Relaxed structures from a DFT study of interstitial O near the interface of amorphous HfO2 on monolayer MoS2

They can include metastable forms and reference structures, such as a clean host or a free molecule. Learned potentials proposed many of the starting structures, and made any amorphous part.

A periodic cell (H8Hf46Mo16O97S32, charge +1, net moment 1 μB), relaxed in r2SCAN+rVV10:
199
Lattice="12.6898 0 0 0 10.9897 0 0 0 19.6023" pbc="T T T"
S 7.696 1.404 1.518
S 10.9 1.407 1.541
S 6.109 4.146 1.536
S 9.309 4.131 1.524
S 12.494 4.133 1.538
S 1.388 6.886 1.541
S 7.698 6.893 1.51
S 10.899 6.878 1.493
S 12.504 9.647 1.504
S 9.309 9.669 1.518
S 1.38 1.398 1.553
S 4.527 1.404 1.56
S 2.954 4.142 1.583
S 4.52 6.907 1.576
S 2.971 9.652 1.552
S 6.114 9.653 1.561
Mo 10.909 8.719 3.037
Mo 2.95 0.485 3.124
Mo 6.124 0.49 3.104
Mo 9.292 0.496 3.07
Mo 12.477 0.471 3.091
Mo 1.369 3.221 3.127
Mo 4.545 3.23 3.121
Mo 7.71 3.237 3.071
Mo 10.893 3.239 3.094
Mo 2.958 5.976 3.127
Mo 6.128 5.982 3.089
Mo 9.296 5.981 3.05
Mo 12.477 5.974 3.078
Mo 1.378 8.719 3.086
Mo 4.543 8.73 3.121
Mo 7.712 8.725 3.067
S 7.716 1.414 4.639
S 10.864 1.394 4.636
S 6.149 4.157 4.646
S 9.295 4.165 4.628
S 7.728 6.901 4.622
S 10.871 6.895 4.593
S 9.319 9.62 4.576
S 12.474 9.615 4.61
S 1.345 1.38 4.658
S 4.545 1.398 4.675
S 2.965 4.142 4.685
S 12.464 4.163 4.653
S 1.361 6.892 4.655
S 4.562 6.892 4.667
S 2.949 9.63 4.665
S 6.152 9.642 4.661
H 9.012 10.107 6.699
H 8.991 3.411 7.145
H 11.145 7.425 7.101
O 2.444 1.993 7.191
O 12.046 2.576 7.301
O 11.864 10.661 7.263
O 9.114 10.813 7.346
H 6.283 5.427 7.42
O 12.071 7.506 7.361
O 6.699 6.302 7.524
Hf 10.7 1.201 7.561
O 1.571 4.754 7.578
O 3.624 6.625 7.575
O 5.301 3.869 7.756
O 4.282 9.789 7.801
O 8.921 2.812 7.908
O 1.882 9.768 7.923
Hf 3.578 4.738 8.25
Hf 3.07 0.497 8.312
O 5.126 1.084 8.253
Hf 1.016 2.848 8.325
O 10.979 4.99 8.297
Hf 12.639 9.274 8.394
Hf 0.074 5.809 8.539
O 7.544 8.978 8.462
Hf 3.232 8.206 8.616
Hf 6.555 2.586 8.659
Hf 5.95 10.2 8.837
O 1.286 7.477 9.015
O 7.453 0.674 9.243
Hf 7.182 7.042 9.248
O 0.967 1.115 9.302
O 10.414 0.74 9.445
O 9.098 6.447 9.395
O 10.686 8.871 9.406
Hf 9.066 10.069 9.411
O 2.939 3.206 9.541
O 7.447 4.405 9.549
Hf 9.581 4.42 9.578
O 5.276 8.081 9.555
O 0.542 4.249 9.875
O 3.704 5.558 10.121
O 3.091 0.17 10.323
O 0.503 9.652 10.311
O 12.16 6.545 10.412
O 5.904 2.548 10.517
O 11.065 3.209 10.557
O 3.037 8.277 10.752
O 8.414 8.538 10.837
O 5.725 10.573 10.765
Hf 10.187 7.366 10.933
O 8.507 2.635 11.006
O 6.488 6.23 11.089
Hf 1.135 0.511 11.183
Hf 0.875 7.895 11.163
Hf 10.232 1.597 11.322
Hf 4.601 6.966 11.297
O 8.812 10.931 11.317
Hf 7.037 1.055 11.434
Hf 2.924 3.996 11.428
O 10.224 5.352 11.364
Hf 6.821 4.167 11.553
Hf 12.169 4.687 11.607
O 1.491 5.46 11.924
Hf 3.993 10.184 11.866
O 11.748 0.05 11.971
O 1.895 2.29 12.08
O 11.619 8.26 12.12
O 4.858 4.272 12.27
O 12.216 1.407 12.443
O 5.208 8.604 12.486
O 2.031 10.261 12.501
Hf 8.223 9.299 12.763
O 4.522 0.626 13.041
O 6.828 2.44 13.042
O 8.178 4.679 13.034
O 9.251 7.393 12.982
O 1.494 7.898 13.031
O 3.737 6.553 13.133
O 7.092 10.878 13.187
O 9.756 1.669 13.304
O 12.343 3.639 13.36
O 9.885 9.817 13.585
O 2.752 4.056 13.675
O 12.183 6.179 13.656
Hf 1.761 6.079 13.979
Hf 1.325 2.586 14.127
Hf 11.027 7.96 14.055
Hf 11.139 0.367 14.175
O 6.009 5.958 14.192
Hf 8.515 3.027 14.29
Hf 5.002 7.749 14.338
Hf 4.617 4.482 14.435
Hf 8.042 6.295 14.394
O 7.164 8.324 14.401
Hf 1.581 9.455 14.392
Hf 5.874 0.9 14.454
O 12.228 9.602 14.563
O 1.699 0.542 14.678
O 3.545 9.117 14.837
O 4.765 2.52 15.131
O 9.986 6.192 15.138
Hf 11.564 4.802 15.171
O 0.929 4.586 15.337
O 12.431 1.767 15.362
O 10.187 3.279 15.442
O 1.357 7.539 15.382
O 7.507 1.797 15.546
O 7.807 4.538 15.522
O 3.432 5.854 15.469
O 5.697 10.325 15.689
O 10.16 0.534 15.835
O 9.902 8.73 15.918
O 2.248 2.606 16.105
O 11.978 6.564 16.421
O 5.235 7.814 16.367
O 7.835 6.941 16.482
O 5.273 4.517 16.608
Hf 7.076 8.91 16.581
Hf 1.263 0.728 16.721
O 1.627 9.684 16.651
Hf 3.886 9.528 16.848
Hf 11.216 2.106 17.047
Hf 4.216 2.473 17.097
Hf 10.158 7.118 17.117
O 11.814 4.103 17.168
Hf 0.813 7.741 17.248
O 8.063 10.538 17.212
O 3.326 0.543 17.307
Hf 1.21 4 17.293
Hf 7.179 5.085 17.331
O 12.055 0.135 17.43
Hf 3.792 6.005 17.441
Hf 10.245 10.187 17.39
Hf 7.729 1.568 17.513
O 3.059 7.93 17.813
O 5.783 1.587 17.935
O 1.617 5.938 17.861
O 0.533 2.229 18.024
O 11.596 8.471 17.961
O 3.236 4.01 18.058
O 9.732 1.305 18.212
O 7.801 3.454 18.165
O 9.156 5.669 18.245
O 5.644 9.435 18.157
O 8.94 8.503 18.281
O 5.657 6.138 18.527
H 5.847 10.309 18.524
H 9.534 4.855 18.599
H 5.816 7.015 18.902
H 8.794 8.273 19.203

A periodic cell (H8Hf46Mo16O97S32), relaxed in r2SCAN+rVV10:
199
Lattice="12.6898 0 0 0 10.9897 0 0 0 19.6023" pbc="T T T"
S 1.388 1.428 1.533
S 4.533 1.435 1.539
S 7.701 1.43 1.498
S 10.908 1.437 1.522
S 6.117 4.171 1.519
S 9.318 4.157 1.508
S 12.501 4.161 1.514
S 1.393 6.919 1.51
S 7.704 6.92 1.49
S 10.905 6.905 1.47
S 2.979 9.686 1.525
S 6.12 9.685 1.538
S 9.315 9.698 1.499
S 12.511 9.681 1.479
S 2.962 4.171 1.557
S 4.526 6.942 1.554
Mo 9.304 6.008 3.034
Mo 10.918 8.747 3.016
Mo 7.718 8.752 3.049
Mo 2.957 0.515 3.103
Mo 6.13 0.52 3.087
Mo 9.298 0.524 3.055
Mo 12.486 0.5 3.072
Mo 1.376 3.252 3.105
Mo 4.551 3.26 3.102
Mo 7.719 3.263 3.057
Mo 10.904 3.268 3.079
Mo 2.963 6.008 3.1
Mo 6.135 6.01 3.07
Mo 12.488 6.004 3.055
Mo 1.387 8.752 3.06
Mo 4.55 8.764 3.1
S 1.35 1.409 4.646
S 7.72 1.44 4.627
S 10.872 1.422 4.623
S 6.154 4.185 4.632
S 9.303 4.193 4.614
S 12.476 4.195 4.638
S 1.37 6.926 4.634
S 4.564 6.924 4.648
S 7.733 6.929 4.606
S 10.882 6.923 4.576
S 9.327 9.644 4.558
S 12.486 9.642 4.592
S 6.155 9.671 4.647
S 4.548 1.428 4.662
S 2.972 4.177 4.669
S 2.953 9.662 4.651
H 8.966 10.134 6.664
H 11.269 7.526 6.945
H 8.978 3.432 7.101
O 2.408 2.029 7.23
O 11.876 10.732 7.232
O 12.008 2.621 7.337
O 12.146 7.603 7.341
O 9.109 10.816 7.33
H 6.267 5.448 7.399
Hf 10.672 1.239 7.519
O 6.679 6.323 7.513
O 1.557 4.798 7.569
O 3.588 6.675 7.578
O 5.293 3.911 7.75
O 8.923 2.848 7.877
O 4.259 9.855 7.856
O 1.881 9.865 8.006
Hf 3.551 4.772 8.209
O 5.121 1.134 8.28
O 11.015 5.068 8.307
Hf 3.048 0.595 8.405
Hf 0.98 2.886 8.352
O 7.528 9.007 8.447
Hf 12.632 9.383 8.402
Hf 0.097 5.904 8.54
Hf 6.547 2.623 8.638
Hf 3.232 8.256 8.628
Hf 5.946 10.244 8.842
O 1.262 7.611 9.075
O 7.459 0.703 9.233
Hf 7.176 7.072 9.222
O 10.417 0.744 9.411
O 1.028 1.203 9.403
O 9.089 6.465 9.374
O 10.677 8.877 9.381
Hf 9.067 10.081 9.381
O 2.976 3.229 9.52
O 7.457 4.416 9.526
Hf 9.595 4.444 9.544
O 5.274 8.084 9.55
O 0.577 4.349 9.842
O 3.621 5.611 10.097
O 0.371 9.838 10.346
O 3.13 0.275 10.441
O 12.196 6.607 10.449
O 5.919 2.563 10.508
O 11.1 3.212 10.51
O 3.066 8.298 10.754
O 8.412 8.549 10.814
O 5.741 10.577 10.778
Hf 10.204 7.378 10.9
O 8.517 2.67 11.009
O 6.5 6.235 11.06
Hf 0.864 8.093 11.173
Hf 1.162 0.592 11.332
Hf 10.271 1.599 11.283
O 10.236 5.363 11.316
Hf 4.613 6.94 11.285
O 8.841 10.944 11.29
Hf 7.07 1.079 11.412
Hf 2.881 4.047 11.369
Hf 6.836 4.177 11.528
Hf 12.181 4.694 11.569
O 1.46 2.617 11.901
Hf 3.986 10.123 11.858
O 1.452 5.405 11.989
O 11.598 8.316 12.114
O 11.962 0.766 12.184
O 4.859 4.315 12.219
O 1.944 9.967 12.404
O 5.267 8.573 12.466
Hf 8.195 9.284 12.727
O 6.806 2.448 13.031
O 8.19 4.681 13.024
O 9.239 7.382 12.957
O 1.448 7.747 13.029
O 4.502 0.507 13.095
O 3.752 6.56 13.131
O 7.12 10.892 13.167
O 9.755 1.687 13.275
O 12.081 3.681 13.379
O 9.877 9.823 13.517
O 1.91 1.066 13.599
O 2.784 4.036 13.635
O 12.137 6.217 13.72
Hf 1.143 2.846 14.041
Hf 1.796 6.031 13.987
Hf 10.991 7.955 14.03
Hf 11.125 0.335 14.089
O 6.019 5.933 14.189
Hf 8.515 3.009 14.259
Hf 5.043 7.735 14.325
Hf 5.875 0.854 14.448
Hf 4.639 4.44 14.409
Hf 8.042 6.28 14.386
O 7.186 8.31 14.399
Hf 1.544 9.228 14.386
O 12.234 9.589 14.511
O 2.029 0.222 14.743
O 3.515 8.958 14.845
O 4.77 2.482 15.102
Hf 11.497 4.831 15.204
O 9.966 6.218 15.163
O 12.541 1.602 15.259
O 0.884 4.589 15.311
O 1.302 7.433 15.43
O 7.511 1.783 15.521
O 10.186 3.237 15.451
O 7.833 4.526 15.51
O 3.421 5.772 15.462
O 5.664 10.25 15.641
O 10.176 0.529 15.795
O 9.939 8.72 15.888
O 2.206 2.548 16.034
O 5.235 7.76 16.372
O 7.831 6.932 16.489
O 5.287 4.484 16.573
O 11.951 6.469 16.566
Hf 7.054 8.882 16.598
O 1.606 9.618 16.642
Hf 1.26 0.688 16.715
Hf 3.86 9.463 16.831
Hf 11.215 2.042 16.984
Hf 4.198 2.404 17.052
O 11.845 4.007 17.134
Hf 10.138 7.123 17.145
O 8.058 10.527 17.149
O 3.312 0.493 17.306
Hf 1.225 3.932 17.271
Hf 7.179 5.056 17.319
Hf 0.798 7.678 17.306
O 12.058 0.099 17.392
Hf 3.797 5.947 17.429
Hf 10.241 10.177 17.352
Hf 7.734 1.555 17.485
O 3.046 7.871 17.805
O 5.781 1.531 17.865
O 1.634 5.865 17.863
O 0.565 2.159 18.004
O 3.244 3.936 18.015
O 11.581 8.475 17.965
O 5.614 9.443 18.131
O 9.747 1.291 18.168
O 7.783 3.426 18.157
O 9.156 5.634 18.221
O 8.913 8.517 18.264
O 5.647 6.056 18.517
H 5.788 10.332 18.48
H 9.527 4.85 18.642
H 5.799 6.862 19.027
H 8.78 8.378 19.207

A periodic cell (H8Hf46Mo16O97S32, charge -1, net moment 1 μB), relaxed in r2SCAN+rVV10:
199
Lattice="12.6898 0 0 0 10.9897 0 0 0 19.6023" pbc="T T T"
S 1.366 1.425 1.534
S 4.515 1.429 1.538
S 7.689 1.424 1.504
S 10.889 1.432 1.532
S 6.1 4.166 1.519
S 9.303 4.153 1.515
S 12.48 4.158 1.53
S 1.374 6.91 1.527
S 7.689 6.912 1.493
S 10.892 6.899 1.483
S 2.957 9.677 1.527
S 6.101 9.677 1.538
S 9.299 9.693 1.503
S 12.491 9.671 1.487
S 2.94 4.167 1.567
S 4.505 6.932 1.554
Mo 9.287 6.003 3.042
Mo 7.7 8.747 3.049
Mo 10.897 8.741 3.026
Mo 2.939 0.509 3.101
Mo 6.113 0.512 3.087
Mo 9.282 0.517 3.066
Mo 12.468 0.493 3.076
Mo 1.358 3.246 3.114
Mo 4.534 3.254 3.104
Mo 7.701 3.258 3.061
Mo 10.885 3.262 3.092
Mo 2.947 6.003 3.112
Mo 6.115 6.006 3.071
Mo 12.47 5.998 3.074
Mo 1.368 8.746 3.07
Mo 4.532 8.758 3.102
S 1.333 1.401 4.646
S 7.699 1.433 4.632
S 10.861 1.412 4.64
S 6.134 4.182 4.633
S 9.281 4.188 4.622
S 1.356 6.922 4.649
S 7.712 6.925 4.61
S 10.861 6.921 4.591
S 9.303 9.637 4.565
S 12.465 9.637 4.604
S 6.137 9.664 4.647
S 4.532 1.42 4.659
S 2.957 4.168 4.677
S 12.46 4.184 4.656
S 4.55 6.922 4.655
S 2.937 9.66 4.651
H 8.845 10.114 6.708
H 9.029 3.364 7.088
H 11.221 7.315 7.098
O 2.441 1.883 7.188
H 6.303 5.399 7.424
O 12.133 7.424 7.397
O 11.963 10.631 7.358
O 9.156 10.757 7.35
Hf 10.743 1.151 7.549
O 12.139 2.482 7.55
O 6.676 6.293 7.525
O 3.607 6.583 7.548
O 1.601 4.601 7.649
O 4.381 9.606 7.586
O 5.325 3.842 7.713
O 8.99 2.804 7.882
O 1.904 9.637 7.919
Hf 3.133 0.301 8.139
O 5.17 1.04 8.088
Hf 3.612 4.709 8.21
O 11.036 4.977 8.248
Hf 1.169 2.684 8.483
Hf 0.135 5.724 8.545
O 7.471 9.005 8.461
Hf 12.65 9.186 8.466
Hf 6.548 2.54 8.655
Hf 3.305 8.15 8.651
Hf 5.854 10.223 8.892
O 1.323 7.404 9.054
O 7.424 0.69 9.235
Hf 7.162 7.083 9.223
O 9.095 6.458 9.323
O 10.393 0.714 9.421
O 10.676 8.873 9.398
Hf 9.006 10.074 9.411
O 1.461 0.945 9.506
O 3.058 3.162 9.544
O 7.452 4.356 9.497
Hf 9.575 4.457 9.49
O 5.244 7.987 9.597
O 3.874 10.579 9.898
O 0.693 4.143 10.041
O 3.606 5.555 10.066
O 12.148 6.46 10.364
O 0.492 9.589 10.407
O 5.86 2.522 10.508
O 11.01 3.269 10.472
O 3.055 8.128 10.839
O 8.443 8.53 10.814
Hf 10.177 7.364 10.898
O 6.204 10.258 10.907
O 6.544 6.202 11.046
O 8.405 2.675 11.065
Hf 10.146 1.649 11.236
Hf 0.919 7.749 11.187
Hf 2.756 4 11.344
O 10.175 5.359 11.344
O 8.815 10.962 11.308
Hf 1.02 0.378 11.407
Hf 4.607 6.768 11.353
Hf 6.962 1.054 11.52
Hf 6.828 4.164 11.515
Hf 12.106 4.663 11.626
Hf 4.25 10.011 11.75
O 1.445 5.576 11.929
O 11.926 1.113 11.983
O 1.807 2.242 12.114
O 11.625 8.12 12.106
O 4.801 4.451 12.151
O 2.417 10.386 12.438
O 5.312 8.442 12.487
O 4.946 0.639 12.704
Hf 8.225 9.341 12.726
O 8.176 4.718 13.019
O 9.208 7.425 12.973
O 6.764 2.561 13.091
O 1.494 7.97 13.05
O 3.708 6.565 13.213
O 0.055 10.363 13.203
O 9.779 1.752 13.267
O 7.348 0.016 13.368
O 12.322 3.62 13.356
O 10 9.814 13.443
O 2.741 4.078 13.605
O 12.199 6.168 13.668
Hf 11.164 0.401 14.004
Hf 1.762 6.119 13.998
Hf 11.016 7.915 14.033
Hf 1.361 2.611 14.151
O 6.005 5.951 14.184
Hf 8.514 3.062 14.256
Hf 4.606 4.486 14.378
Hf 8.031 6.318 14.374
Hf 4.998 7.75 14.369
O 7.16 8.354 14.405
Hf 1.588 9.545 14.361
Hf 5.903 0.935 14.452
O 1.901 0.618 14.732
O 3.58 9.158 14.813
O 12.191 9.388 14.943
O 4.709 2.51 15.077
O 9.987 6.199 15.099
Hf 11.567 4.804 15.167
O 12.491 1.744 15.302
O 0.937 4.6 15.325
O 10.198 3.285 15.43
O 1.462 7.561 15.394
O 7.49 1.856 15.544
O 7.843 4.561 15.513
O 3.434 5.79 15.494
O 5.697 10.36 15.674
O 10.236 0.532 15.753
O 9.745 8.736 15.872
O 2.278 2.676 16.131
O 11.969 6.612 16.374
O 5.253 7.824 16.38
O 7.826 6.937 16.47
O 5.303 4.483 16.587
Hf 7.132 8.933 16.552
O 1.669 9.727 16.64
Hf 1.315 0.769 16.731
Hf 3.911 9.569 16.833
Hf 11.243 2.105 16.986
Hf 4.239 2.539 17.088
O 11.829 4.122 17.144
Hf 10.13 7.156 17.08
Hf 0.809 7.794 17.201
O 8.081 10.591 17.168
O 3.357 0.585 17.335
Hf 1.224 4.048 17.297
Hf 7.192 5.088 17.314
Hf 10.264 10.229 17.296
O 12.089 0.175 17.425
Hf 3.8 6.049 17.444
Hf 7.74 1.605 17.5
O 1.604 5.996 17.848
O 3.079 7.967 17.807
O 5.796 1.634 17.922
O 11.553 8.524 17.883
O 0.556 2.271 18.007
O 9.757 1.333 18.141
O 3.252 4.07 18.073
O 5.682 9.466 18.127
O 7.833 3.479 18.174
O 9.181 5.69 18.215
O 8.894 8.531 18.239
O 5.671 6.132 18.51
H 5.884 10.333 18.51
H 9.569 4.886 18.58
H 5.844 7.002 18.894
H 8.736 8.355 19.17

A periodic cell (H8Hf46Mo16O97S32, charge -1, net moment 1 μB), relaxed in r2SCAN+rVV10:
199
Lattice="12.6898 0 0 0 10.9897 0 0 0 19.6023" pbc="T T T"
S 1.361 1.404 1.536
S 4.511 1.408 1.538
S 7.685 1.403 1.504
S 10.884 1.412 1.534
S 6.095 4.146 1.518
S 9.299 4.133 1.514
S 12.476 4.138 1.531
S 1.369 6.89 1.528
S 7.685 6.893 1.494
S 10.888 6.88 1.485
S 2.952 9.657 1.529
S 6.097 9.656 1.539
S 9.294 9.672 1.507
S 12.486 9.651 1.49
S 2.935 4.146 1.567
S 4.5 6.911 1.555
Mo 9.283 5.983 3.043
Mo 10.892 8.721 3.03
Mo 2.934 0.489 3.102
Mo 6.108 0.491 3.087
Mo 9.277 0.497 3.068
Mo 12.463 0.473 3.079
Mo 1.353 3.226 3.115
Mo 4.529 3.233 3.104
Mo 7.696 3.238 3.06
Mo 10.881 3.242 3.093
Mo 2.942 5.982 3.112
Mo 6.111 5.985 3.071
Mo 12.465 5.978 3.075
Mo 1.363 8.726 3.072
Mo 4.528 8.737 3.103
Mo 7.695 8.727 3.051
S 1.329 1.381 4.647
S 7.694 1.414 4.633
S 10.856 1.394 4.642
S 6.13 4.161 4.633
S 9.276 4.168 4.622
S 7.707 6.904 4.611
S 10.856 6.9 4.593
S 6.132 9.643 4.648
S 9.297 9.617 4.569
S 12.461 9.617 4.607
S 4.528 1.399 4.66
S 2.953 4.147 4.678
S 12.455 4.164 4.657
S 1.352 6.901 4.651
S 4.546 6.901 4.655
S 2.933 9.639 4.652
H 8.845 10.115 6.707
H 9.023 3.368 7.088
H 11.218 7.319 7.1
O 2.438 1.889 7.187
O 9.155 10.759 7.349
H 6.3 5.404 7.424
O 12.13 7.429 7.397
O 11.962 10.636 7.357
Hf 10.742 1.154 7.547
O 12.136 2.487 7.548
O 6.673 6.299 7.524
O 3.604 6.588 7.549
O 1.599 4.606 7.648
O 4.38 9.612 7.585
O 5.324 3.848 7.713
O 8.985 2.809 7.882
O 1.902 9.643 7.919
Hf 3.132 0.307 8.138
O 5.169 1.046 8.088
Hf 3.61 4.715 8.21
O 11.034 4.981 8.247
Hf 1.167 2.689 8.482
Hf 0.133 5.729 8.544
O 7.469 9.009 8.46
Hf 12.648 9.191 8.465
Hf 3.303 8.156 8.65
Hf 6.548 2.546 8.654
Hf 5.853 10.228 8.891
O 1.321 7.41 9.053
O 7.423 0.695 9.234
Hf 7.16 7.087 9.223
O 9.094 6.463 9.322
O 10.391 0.718 9.419
O 10.675 8.878 9.398
Hf 9.004 10.078 9.41
O 1.459 0.951 9.506
O 3.056 3.167 9.544
O 7.449 4.364 9.497
Hf 9.573 4.462 9.49
O 5.242 7.992 9.596
O 3.872 10.585 9.897
O 0.691 4.148 10.04
O 3.605 5.559 10.066
O 12.146 6.465 10.363
O 0.49 9.595 10.407
O 5.86 2.527 10.507
O 11.009 3.275 10.47
O 3.053 8.133 10.838
O 8.441 8.535 10.813
Hf 10.175 7.369 10.898
O 6.203 10.263 10.906
O 6.542 6.209 11.047
O 8.404 2.682 11.062
Hf 10.145 1.654 11.234
Hf 0.918 7.754 11.186
Hf 2.755 4.005 11.343
O 10.174 5.364 11.343
O 8.814 10.967 11.307
Hf 1.018 0.384 11.406
Hf 4.605 6.774 11.353
Hf 6.962 1.059 11.518
Hf 6.827 4.17 11.514
Hf 12.105 4.668 11.625
Hf 4.248 10.017 11.749
O 1.444 5.582 11.928
O 11.925 1.119 11.982
O 1.806 2.247 12.114
O 11.624 8.126 12.105
O 4.8 4.456 12.151
O 2.416 10.392 12.437
O 5.31 8.448 12.486
O 4.945 0.646 12.703
Hf 8.224 9.346 12.725
O 8.174 4.724 13.018
O 9.207 7.43 12.972
O 1.492 7.976 13.05
O 6.764 2.566 13.089
O 3.707 6.571 13.213
O 0.054 10.369 13.202
O 9.777 1.758 13.264
O 7.346 0.021 13.367
O 12.321 3.625 13.355
O 9.999 9.82 13.442
O 2.74 4.084 13.604
O 12.198 6.174 13.667
Hf 11.163 0.407 14.002
Hf 1.761 6.125 13.997
Hf 11.015 7.92 14.033
Hf 1.36 2.616 14.15
O 6.003 5.957 14.184
Hf 8.513 3.067 14.255
Hf 4.604 4.492 14.378
Hf 8.03 6.324 14.373
Hf 4.997 7.756 14.369
O 7.159 8.359 14.404
Hf 1.587 9.55 14.36
Hf 5.902 0.94 14.451
O 1.901 0.624 14.732
O 3.579 9.163 14.813
O 12.19 9.394 14.942
O 4.708 2.516 15.076
O 9.986 6.204 15.098
Hf 11.566 4.809 15.166
O 12.49 1.749 15.301
O 0.936 4.606 15.324
O 10.198 3.29 15.428
O 1.461 7.567 15.393
O 7.489 1.862 15.542
O 7.842 4.567 15.512
O 3.433 5.796 15.494
O 5.696 10.365 15.672
O 10.235 0.538 15.751
O 9.745 8.741 15.87
O 2.277 2.682 16.13
O 11.967 6.618 16.372
O 5.252 7.831 16.38
O 7.825 6.942 16.469
O 5.301 4.489 16.587
Hf 7.131 8.938 16.552
O 1.667 9.732 16.64
Hf 1.314 0.774 16.73
Hf 3.91 9.575 16.832
Hf 11.242 2.11 16.985
Hf 4.238 2.544 17.087
O 11.827 4.128 17.143
Hf 10.128 7.16 17.079
Hf 0.807 7.799 17.2
O 8.08 10.596 17.165
O 3.356 0.591 17.334
Hf 1.223 4.054 17.296
Hf 7.191 5.093 17.314
Hf 10.263 10.234 17.292
O 12.087 0.18 17.424
Hf 3.799 6.054 17.444
Hf 7.739 1.61 17.499
O 1.602 6.002 17.847
O 3.078 7.972 17.806
O 5.795 1.638 17.92
O 11.552 8.529 17.882
O 0.555 2.277 18.006
O 9.756 1.339 18.139
O 3.251 4.076 18.073
O 5.679 9.476 18.126
O 7.831 3.484 18.173
O 9.179 5.694 18.215
O 8.892 8.536 18.235
O 5.671 6.139 18.508
H 5.879 10.345 18.505
H 9.568 4.891 18.58
H 5.845 7.007 18.894
H 8.737 8.364 19.169
